Simulation summary

r2SCAN+rVV10 predicts that Ga on the Ge site in SrAl2Ge2O8 (space group #147) (25% Ga-doped) has a total spin magnetic moment of the cell of 1 Bohr magnetons and a largest local spin magnetic moment μ_spin of 0.370 Bohr magnetons.
HSE predicts that a neutral Au-on-Mg antisite in MgAu3Cu (space group #15) (30-atom simulation cell, with respect to the elemental phases) (remark: doubtful: it includes the strain energy of another functional's geometry) has an E_form of 1.33 eV.
PBEsol+DMFT predicts that a neutral Hf-on-Fe antisite (16-fold site) in HfFe5 (space group F-43m) (24-atom cell) has a maximum long-time d-shell magnetic moment in the paramagnetic phase of 2.421 Bohr magnetons and a largest instantaneous d-shell magnetic moment of 2.698 Bohr magnetons.
PET-MAD-S 1.6 (machine-learned potential) predicts that Pb6S2SeTe3 (space group #12) (remark: without LO-TO splitting) has a maximum zone-center phonon frequency (no LO-TO splitting) of 157 1/cm.